Relaxed structures from a DFT study of these cases:
- solid Cr(hmds)2(tmeda); molecular crystal
- gaseous Cr(hmds)2(tmeda)

They can include metastable forms, forms that only their symmetry keeps from distorting, and reference structures, such as a clean host or a free molecule. Many lattices were held, and may come from another functional.

The crystal (CrSi4C18H52N4, net moment 16 μB), relaxed in rev-vdW-DF2 with the lattice free:
{"group": "C2/c", "cell": {"a": 17.26, "b": 8.57, "c": 38.079, "beta": 92.1}, "sites": [["C", "8f", 0.0006, 0.4686, 0.6945], ["C", "8f", 0.0045, 0.3403, 0.1003], ["C", "8f", 0.0468, 0.1316, 0.3084], ["C", "8f", 0.0644, 0.2305, 0.4699], ["C", "8f", 0.0851, 0.3419, 0.9536], ["C", "8f", 0.0959, 0.0808, 0.6382], ["C", "8f", 0.1034, 0.0614, 0.4051], ["C", "8f", 0.1066, 0.2406, 0.6223], ["C", "8f", 0.1099, 0.2885, 0.8535], ["C", "8f", 0.1407, 0.164, 0.5635], ["C", "8f", 0.1431, 0.3399, 0.7768], ["C", "8f", 0.1531, 0.266, 0.2564], ["C", "8f", 0.1644, 0.0919, 0.6946], ["C", "8f", 0.1724, 0.1397, 0.1596], ["C", "8f", 0.1948, 0.3953, 0.5885], ["C", "8f", 0.2128, 0.4813, 0.4918], ["C", "8f", 0.2171, 0.0667, 0.3164], ["C", "8f", 0.249, 0.3047, 0.9313], ["Cr", "8f", 0.2314, 0.3833, 0.3733], ["H", "8f", 0.0004, 0.3396, 0.3709], ["H", "8f", 0.0004, 0.2018, 0.2956], ["H", "8f", 0.0088, 0.4581, 0.2182], ["H", "8f", 0.0123, 0.1556, 0.4708], ["H", "8f", 0.0162, 0.4613, 0.0922], ["H", "8f", 0.0267, 0.3538, 0.701], ["H", "8f", 0.0319, 0.1146, 0.336], ["H", "8f", 0.0337, 0.4784, 0.1734], ["H", "8f", 0.0386, 0.4156, 0.9639], ["H", "8f", 0.0459, 0.08, 0.6555], ["H", "8f", 0.0468, 0.0161, 0.2954], ["H", "8f", 0.0481, 0.0033, 0.9053], ["H", "8f", 0.052, 0.2824, 0.6093], ["H", "8f", 0.0524, 0.3369, 0.485], ["H", "8f", 0.0553, 0.269, 0.0936], ["H", "8f", 0.0621, 0.2831, 0.9297], ["H", "8f", 0.074, 0.1867, 0.8459], ["H", "8f", 0.0836, 0.0062, 0.1175], ["H", "8f", 0.0884, 0.3376, 0.878], ["H", "8f", 0.0933, 0.2357, 0.5516], ["H", "8f", 0.0978, 0.2501, 0.9735], ["H", "8f", 0.1028, 0.3319, 0.2457], ["H", "8f", 0.11, 0.2309, 0.7721], ["H", "8f", 0.1121, 0.1676, 0.4837], ["H", "8f", 0.1151, 0.0378, 0.7079], ["H", "8f", 0.1185, 0.0456, 0.5678], ["H", "8f", 0.1213, 0.1895, 0.1722], ["H", "8f", 0.123, 0.3261, 0.6429], ["H", "8f", 0.1236, 0.0583, 0.3781], ["H", "8f", 0.1347, 0.4129, 0.7531], ["H", "8f", 0.1451, 0.0047, 0.9219], ["H", "8f", 0.1458, 0.4639, 0.577], ["H", "8f", 0.1538, 0.1531, 0.2425], ["H", "8f", 0.1561, 0.2189, 0.6946], ["H", "8f", 0.169, 0.2447, 0.8591], ["H", "8f", 0.1753, 0.187, 0.1328], ["H", "8f", 0.1753, 0.4681, 0.0118], ["H", "8f", 0.1885, 0.1579, 0.5454], ["H", "8f", 0.1927, 0.1481, 0.073], ["H", "8f", 0.2043, 0.0307, 0.7981], ["H", "8f", 0.2049, 0.3083, 0.7789], ["H", "8f", 0.2057, 0.3305, 0.2496], ["H", "8f", 0.2108, 0.0199, 0.3431], ["H", "8f", 0.2118, 0.3538, 0.4953], ["H", "8f", 0.2168, 0.454, 0.6126], ["H", "8f", 0.2191, 0.0645, 0.7088], ["H", "8f", 0.2218, 0.4018, 0.6867], ["H", "8f", 0.2248, 0.174, 0.1748], ["H", "8f", 0.2275, 0.022, 0.002], ["H", "8f", 0.2288, 0.2427, 0.9074], ["H", "8f", 0.2411, 0.3891, 0.5696], ["H", "8f", 0.2444, 0.2827, 0.0474], ["N", "8f", 0.1563, 0.3946, 0.3306], ["N", "8f", 0.1657, 0.3889, 0.4167], ["N", "8f", 0.1678, 0.033, 0.6581], ["N", "8f", 0.1698, 0.2349, 0.5969], ["Si", "8f", 0.0879, 0.2654, 0.4221], ["Si", "8f", 0.1062, 0.4391, 0.8176], ["Si", "8f", 0.1451, 0.2285, 0.3052], ["Si", "8f", 0.1771, 0.4568, 0.9458]]}

A free molecule (18 C, 1 Cr, 52 H, 4 N and 4 Si atoms, net moment 4 μB), relaxed in rev-vdW-DF2:
79
pbc="F F F"
H -2.232 1.624 -3.763
H -1.087 2.177 -2.477
H -0.553 0.999 -3.7
H -2.88 1.557 -0.93
H -3.42 -0.141 -0.834
H -3.88 0.869 -2.248
H -1.161 -4.229 -1.948
H -2.279 -3.044 -1.202
H -0.883 -3.64 -0.274
H 1.32 -3.067 -0.84
H 1.677 -2.001 -2.229
H 1.047 -3.656 -2.521
H -2.879 -1.579 -2.491
H -2.489 -0.735 -3.998
H -0.985 -2.692 -3.778
H -0.021 -1.208 -3.555
H -2.574 1.484 1.434
H -2.066 2.698 2.624
H -1.156 1.172 2.464
H -1.008 4.642 -0.985
H -2.105 4.703 0.41
H -2.414 3.563 -0.91
H 1.246 3.322 2.366
H -0.014 4.574 2.286
H 1.254 4.518 1.048
H 3.107 3.161 0.601
H 3.516 1.445 0.424
H 4.085 2.622 -0.782
H 0.626 3.769 -2.804
H 2.385 3.995 -2.665
H 1.31 4.613 -1.396
H 2.391 -0.111 -2.213
H 3.144 1.278 -3.003
H 1.469 0.858 -3.393
H -3.03 -0.573 1.55
H -3.494 -2.184 2.131
H -2.965 -1.982 0.454
H 0.006 -4.307 1.813
H -1.772 -4.406 1.776
H -0.921 -4.221 3.319
H -0.129 -1.578 4.452
H -1.879 -1.875 4.448
H -1.247 -0.286 3.964
H 1.547 -2.838 3.772
H 3.241 -2.544 3.334
H 2.252 -3.652 2.358
H 3.283 -2.333 0.078
H 4.143 -1.062 0.966
H 3.042 -0.621 -0.35
H 3.091 0.423 3.181
H 1.379 0.354 3.676
H 1.837 1.22 2.192
N 0.264 1.611 -0.334
N 0.212 -1.329 1.116
C -1.404 1.325 -3.089
C -3.079 0.651 -1.514
C -1.23 -3.353 -1.272
C 1 -2.777 -1.848
C -2.096 -0.995 -2.996
C -0.827 -1.817 -3.113
C -1.694 1.95 1.904
C -1.615 4.021 -0.307
C 0.603 3.892 1.678
C 3.236 2.35 -0.131
C 1.467 3.775 -2.092
C 2.197 0.911 -2.569
C -2.781 -1.642 1.484
C -0.916 -3.908 2.262
C -1.061 -1.369 3.906
C 2.23 -2.704 2.92
C 3.18 -1.315 0.489
C 2.056 0.335 2.807
N -1.838 0.23 -2.197
N -0.378 -2.253 -1.77
Si -0.546 2.778 0.662
Si 1.684 2.117 -1.191
Si -1.029 -2.005 2.119
Si 1.809 -1.235 1.792
Cr -0.319 -0.322 -0.548

A free molecule (18 C, 1 Cr, 52 H, 4 N and 4 Si atoms, net moment 4 μB), relaxed in rev-vdW-DF2:
79
pbc="F F F"
H -0.385 0.983 -3.674
H -2.069 1.574 -3.858
H -1.031 2.148 -2.494
H -2.874 1.484 -1.042
H -3.394 -0.223 -0.987
H -3.804 0.796 -2.411
H -1.194 -4.241 -1.956
H -2.305 -3 -1.295
H -0.997 -3.637 -0.275
H 1.748 -2.137 -2.092
H 1.063 -3.769 -2.396
H 1.262 -3.158 -0.711
H -2.789 -1.613 -2.67
H -2.268 -0.757 -4.129
H -0.82 -2.745 -3.794
H 0.143 -1.269 -3.521
H -2.714 1.472 1.328
H -2.246 2.675 2.544
H -1.341 1.145 2.413
H -1.064 4.632 -1.012
H -2.233 4.66 0.324
H -2.448 3.523 -1.017
H 1.047 3.319 2.437
H -0.203 4.575 2.281
H 1.129 4.504 1.112
H 4.012 2.729 -0.688
H 3.012 3.15 0.721
H 3.502 1.466 0.456
H 2.367 4.016 -2.592
H 1.295 4.642 -1.324
H 0.606 3.813 -2.74
H 1.784 1.257 -3.499
H 1.795 -0.101 -2.35
H 3.257 0.87 -2.589
H -2.983 -0.624 1.411
H -3.473 -2.127 2.209
H -2.954 -2.17 0.519
H -0.588 -4.448 1.52
H -1.809 -4.278 2.802
H -0.083 -4.102 3.178
H -0.088 -1.475 4.454
H -1.828 -1.826 4.496
H -1.257 -0.23 3.961
H 2.248 -3.595 2.39
H 1.741 -2.679 3.831
H 3.384 -2.486 3.19
H 3.305 -2.271 0.054
H 4.124 -0.913 0.847
H 2.956 -0.599 -0.45
H 3.094 0.528 3.107
H 1.407 0.38 3.666
H 1.771 1.271 2.171
N 0.213 1.607 -0.315
N 0.223 -1.333 1.128
C -1.285 1.292 -3.128
C -3.034 0.581 -1.643
C -1.267 -3.352 -1.297
C 1.015 -2.876 -1.742
C -1.961 -1.032 -3.102
C -0.696 -1.866 -3.128
C -1.85 1.929 1.835
C -1.691 3.994 -0.37
C 0.443 3.885 1.711
C 3.178 2.384 -0.052
C 1.444 3.805 -2.024
C 2.158 0.926 -2.517
C -2.754 -1.697 1.491
C -0.853 -3.877 2.424
C -1.039 -1.308 3.924
C 2.328 -2.622 2.901
C 3.161 -1.24 0.418
C 2.052 0.396 2.772
N -1.757 0.183 -2.272
N -0.343 -2.296 -1.754
Si -0.652 2.764 0.646
Si 1.646 2.139 -1.136
Si -1.002 -1.998 2.157
Si 1.83 -1.185 1.766
Cr -0.318 -0.345 -0.547
